Simulation summary

compound, space group, method, absorptive part ε_2 of the interband dielectric function averaged from 800 to 2500 nm
Hf3NiRh2Ga2Al, Amm2, DFT (r2SCAN), 24
ScRh6Al5, Cmmm, DFT (r2SCAN), 24